Simulation summary

Compound	Space group	Functional	Remark	Result
CuAl2-type In2Cu	-	DFT-r2SCAN	-	density 8.287 g cm⁻³; mean nearest-neighbour distance 2.771 angstrom; lattice parameter a 6.623 angstrom; cell length c 5.357 angstrom; In–neighbour distance averaged over the 15 closest atoms 3.226 angstrom
Sr5MgSn2O	Cm, #8	DFT-PBEsol	-	density 4.505 g cm⁻³; mean nearest-neighbour distance 2.641 angstrom; lattice parameter a 12.08 angstrom; b lattice parameter 7.424 angstrom; cell length c 5.917 angstrom; conventional unit cell angle β 96.06 °
Nb3Ti3Ge2Si	P-62m, #189	DFT-r2SCAN	-	density 6.769 g cm⁻³; mean nearest-neighbour distance 2.599 angstrom; lattice parameter a 6.840 angstrom; cell length c 3.607 angstrom; Nb–neighbour distance averaged over the 11 closest atoms 2.894 angstrom
CmCd3O4	Pm-3m, #221	DFT-PBEsol	-	density 9.605 g cm⁻³; mean nearest-neighbour distance 2.411 angstrom; lattice parameter a 4.821 angstrom; mean Cm bond length over the 6 nearest neighbours 2.411 angstrom; Cd–neighbour distance averaged over the 6 closest atoms 2.411 angstrom
Fe6AlGaSi4	P6/mmm	DFT-PBEsol	-	density 5.773 g cm⁻³; mean nearest-neighbour distance 2.369 angstrom; lattice parameter a 4.896 angstrom; cell length c 7.541 angstrom; Ga–neighbour distance averaged over the 6 closest atoms 2.448 angstrom; Al–neighbour distance averaged over the 6 closest atoms 2.448 angstrom
K3NbO2SeS	Cm	DFT-HSE06	-	density 2.521 g cm⁻³; mean nearest-neighbour distance 2.310 angstrom; lattice parameter a 9.356 angstrom; b lattice parameter 9.481 angstrom; cell length c 6.931 angstrom; conventional unit cell angle β 130.8 °
IrFe6Ru2	Immm, #71	DFT-PBEsol	doubtful	density 11.65 g cm⁻³; mean nearest-neighbour distance 2.503 angstrom; lattice parameter a 3.562 angstrom; b lattice parameter 7.548 angstrom; cell length c 7.736 angstrom; Ru–neighbour distance averaged over the 12 closest atoms 2.535 angstrom
Ni2Nb4S8TeSe3	P1, #1	r²SCAN+D3(BJ)	-	density 5.101 g cm⁻³; mean nearest-neighbour distance 2.352 angstrom; lattice parameter a 6.368 angstrom; b lattice parameter 6.643 angstrom; cell length c 9.174 angstrom; Se–neighbour distance averaged over the 3 closest atoms 2.521 angstrom
Zr2Ti3VN8	Cm, #8	DFT-r2SCAN	-	density 5.691 g cm⁻³; mean nearest-neighbour distance 2.015 angstrom; lattice parameter a 9.706 angstrom; b lattice parameter 2.959 angstrom; cell length c 9.936 angstrom; conventional unit cell angle β 90.23 °
Cu6SbAsSe8	Amm2, #38	DFT-r2SCAN	-	density 5.625 g cm⁻³; mean nearest-neighbour distance 2.398 angstrom; lattice parameter a 7.978 angstrom; b lattice parameter 7.983 angstrom; cell length c 11.21 angstrom; As–neighbour distance averaged over the 4 closest atoms 2.587 angstrom
Sr2Ca6Si3Ge	Pm, #6	DFT-HSE06	-	density 2.708 g cm⁻³; mean nearest-neighbour distance 3.067 angstrom; lattice parameter a 7.910 angstrom; b lattice parameter 4.885 angstrom; cell length c 9.085 angstrom; conventional unit cell angle β 89.99 °
Co3NiSe7S	Cm, #8	r²SCAN+rVV10	-	density 6.483 g cm⁻³; mean nearest-neighbour distance 2.312 angstrom; lattice parameter a 10.12 angstrom; b lattice parameter 6.919 angstrom; cell length c 7.837 angstrom; conventional unit cell angle β 130.0 °
Fe4Ru8MgInGa2	I4/mmm, #139	DFT-PBEsol	-	density 10.16 g cm⁻³; mean nearest-neighbour distance 2.557 angstrom; lattice parameter a 5.969 angstrom; cell length c 12.03 angstrom; In–neighbour distance averaged over the 14 closest atoms 2.801 angstrom; Mg–neighbour distance averaged over the 14 closest atoms 2.770 angstrom
Mg4Zn3CdTe8	C2, #5	DFT-HSE06	-	density 4.625 g cm⁻³; mean nearest-neighbour distance 2.707 angstrom; lattice parameter a 8.991 angstrom; b lattice parameter 12.67 angstrom; cell length c 8.996 angstrom; conventional unit cell angle β 89.98 °
Ag2Zn2AlGaSe6	P1, #1	DFT-HSE06	-	density 5.202 g cm⁻³; mean nearest-neighbour distance 2.441 angstrom; lattice parameter a 7.096 angstrom; b lattice parameter 7.100 angstrom; cell length c 7.177 angstrom; Ga–neighbour distance averaged over the 4 closest atoms 2.438 angstrom
ZrTi2MoGe8	C222, #21	DFT-r2SCAN	-	density 7.370 g cm⁻³; mean nearest-neighbour distance 2.627 angstrom; lattice parameter a 8.706 angstrom; b lattice parameter 8.859 angstrom; cell length c 5.048 angstrom; Zr–neighbour distance averaged over the 10 closest atoms 2.849 angstrom
HfGeO4	I41/amd	DFT-PBEsol	-	density 7.586 g cm⁻³; cell length c 6.242 angstrom
Sn3PbHgSe5	Cm	DFT-r2SCAN	-	density 7.016 g cm⁻³; b lattice parameter 4.227 angstrom; cell length c 10.30 angstrom; Pb–neighbour distance averaged over the 6 closest atoms 3.089 angstrom
Hf7TiCo4Au4	Cm	DFT-r2SCAN	-	density 13.87 g cm⁻³; mean nearest-neighbour distance 2.612 angstrom; lattice parameter a 11.01 angstrom; b lattice parameter 8.308 angstrom; cell length c 6.688 angstrom; conventional unit cell angle β 114.6 °
Al2Ga4NP3As2	Pm	DFT-r2SCAN	-	density 4.211 g cm⁻³; mean nearest-neighbour distance 2.229 angstrom; lattice parameter a 6.575 angstrom; b lattice parameter 3.814 angstrom; cell length c 9.272 angstrom; conventional unit cell angle β 90.53 °
Sc6Te5	C2/m, #12	DFT-r2SCAN	-	density 5.298 g cm⁻³; mean nearest-neighbour distance 2.915 angstrom; lattice parameter a 7.030 angstrom; b lattice parameter 12.20 angstrom; cell length c 7.066 angstrom; conventional unit cell angle β 110.2 °
Zr3Ti2C4N	Imm2, #44	DFT-r2SCAN	-	density 6.052 g cm⁻³; mean nearest-neighbour distance 2.250 angstrom; lattice parameter a 3.231 angstrom; b lattice parameter 4.543 angstrom; cell length c 16.13 angstrom; Ti–neighbour distance averaged over the 6 closest atoms 2.265 angstrom
MgZnMo2O8	P2, #3	DFT-HSE06	-	density 5.187 g cm⁻³; mean nearest-neighbour distance 1.843 angstrom; Zn–neighbour distance averaged over the 6 closest atoms 2.129 angstrom; Mg–neighbour distance averaged over the 6 closest atoms 2.108 angstrom
In6Ga2Te6SeS	P1, #1	DFT-PBEsol	-	density 6.692 g cm⁻³; mean nearest-neighbour distance 2.875 angstrom; lattice parameter a 7.301 angstrom; b lattice parameter 8.381 angstrom; cell length c 8.410 angstrom; Se–neighbour distance averaged over the 6 closest atoms 2.885 angstrom